DFT results

According to r²SCAN, a single SnTe sheet adopting the SnS crystal structure (in a form with the polar displacement turned along the zigzag axis, on the polar form's lattice) (remark: not checked against measurements) has a relative energy (polar phase set to zero) of 30.26 meV per 4-atom cell.
According to r²SCAN+rVV10, a single SnSe sheet adopting the SnS crystal structure (at +4% strain along the zigzag axis with the other axis held, in a form with no polar shift, on the polar form's lattice) (remark: not checked against measurements) has a relative energy (polar phase set to zero) of 91.22 meV per 4-atom cell.